Computed values

At the PBEsol level, Ga₃InO₆ (space group Cm, No. 8) (under biaxial strain of -2.4% in the (100) plane) shows a lattice constant a of 11.32 Å, a lattice constant b of 3.099 Å, a lattice constant c of 6.590 Å, a density of 6.285 g/cm³, a mean distance to the nearest neighbour of 1.904 Å and a shortest distance from Ga to its first shell of neighbours of 1.801 Å.
According to PBEsol, CNTh (space group C2/m, No. 12) (under biaxial strain of +2% in the (100) plane, other dimensions fixed) has a static dielectric constant of 21.2.